Compound  Space group  System  Method  Remark  Result
a bilayer of GaSe-type GaInS2 (S-In-Ga-S from the bottom) on SnSe2 in AbC CaaC stacking  -  sites lettered from the bottom, anions in capitals, strained to a common lattice  rev-vdW-DF2  not checked against measurements  potential step (top vacuum minus bottom vacuum) 276.6 mV
a free-standing (-111) film of 6 cation layers cut from monoclinic (P21/c) Hf0.5Zr0.5O2  -  Hf and Zr in alternate planes, bare, doped with 2 Nd for Hf and 1 O vacancy per 44 Å² cell, dopants in the second cation layer  r²SCAN+rVV10  not checked against measurements; includes a move of the O vacancy to the surface  energy of solution of Nd from hexagonal Nd2O3, releasing monoclinic HfO2 0.403 eV per Nd; doping-induced change in the vacuum level difference (dopant-side surface minus opposite surface) -0.15 eV
(111) surface of CdF2  -  reaction Cd(acac)* + F* → Cd vacancy + CdF(acac)(g) at a top Cd atom (originally bonded to 7 F), 1.50 nm² surface cell  RPBE//r²SCAN+rVV10  not checked against measurements  energy required for desorption of the etch product 1.08 eV
hexagonal La2O3  -  aluminum dopant on a lanthanum site complexed with the oxygen vacancy (Al_La–V_O), charge 0, 4-fold O site, C1 site symmetry slightly distorted from Cs  PBEsol at r²SCAN's lattice  -  average distance between the defect Al atom and 3 neighboring O atoms 1.871 Å
a shorted capacitor of polar (Pca21) HfO2 (001) between Ir(110) electrodes  -  8 cation planes thick, fcc Ir strained to fit the film, abrupt single-domain model, polarization counted from cubic fluorite, polarized from bottom to top, with one O moved from the film's outermost layer into the electrode at the top interface, one per 79 Å², neutral cell, planes counted from the interface that the polarization points away from  r²SCAN+rVV10  not checked against measurements; an electrode reconstructed; the defect may be spread over several sites  shift of the local bands in cation layer 1 caused by the defect, measured from the Fermi energy 0.01 eV; shift of the local bands in cation layer 2 caused by the defect, measured from the Fermi energy 0.01 eV; shift of the local bands in cation layer 3 caused by the defect, measured from the Fermi energy 0.01 eV; shift of the local bands in cation layer 4 caused by the defect, measured from the Fermi energy 0.00 eV; shift of the local bands in cation layer 5 caused by the defect, measured from the Fermi energy -0.01 eV; shift of the local bands in cation layer 6 caused by the defect, measured from the Fermi energy -0.02 eV
α-cristobalite SiO2(101) with 2.4 OSiMe3 and 2.4 OH per nm²  -  C atom (in C5H5F3O2; bonded to O and 2 C, and to C of the surface) of reacted trifluoroacetylacetone (enol) (turned into C6H8F3O2 (with CH3 from the slab, on Si)), coverage 0.61 per nm²  r²SCAN ΔSCF on r²SCAN+rVV10 geometries  not checked against measurements; one of several forms of this termination; other products may be lower  core-level C 1s binding-energy shift (relative to C bonded to O and 2 C in gaseous Htfac, 1.24, 1.41 and 1.54 Å from its heavy neighbours) -1.59 eV; initial-state part of the C 1s shift (relative to C bonded to O and 2 C in gaseous Htfac, 1.24, 1.41 and 1.54 Å from its heavy neighbours) -0.77 eV; final-state (screening) part of the C 1s shift (relative to C bonded to O and 2 C in gaseous Htfac, 1.24, 1.41 and 1.54 Å from its heavy neighbours) -0.82 eV
monoclinic HfO2  P21/c  vacancy of O next to interstitial H, on the O site with 4 Hf neighbours at a mean 2.20 Å, net spin 1 μB at charge 0 and 0 μB at charge -1, in a metastable form at charge 0  HSE06 + one-dimensional multiphonon theory  one charge is never the lowest (negative U); one vibration describes it poorly; other routes probably dominate; such values missed their lab check badly, and real capture can be far faster  direct nonradiative multiphonon electron capture cross section at T = 300 K, initial charge state 0 4e-18 cm²; direct nonradiative multiphonon electron capture cross section at T = 150 K, initial charge state 0 4.2e-18 cm²; direct nonradiative multiphonon electron capture cross section at T = 450 K, initial charge state 0 4.6e-18 cm²; electron trapping coefficient at 300 K via direct multiphonon emission, trap charge state 0 prior to capture 3.7e-11 cm³/s; Ea of the electron capture cross section around 300 K, defect initially in charge state 0 0.01 eV
amorphous GaZnO_x (Ga/Zn = 5/1)  -  Ga atom (bonded to 5 O at 1.89 to 2.18 Å), defect-free, melt-quenched sample 5  HSE06 on r²SCAN geometries  such values missed their lab check; a learned potential made the glass  ⁷¹Ga C_Q 13.0 MHz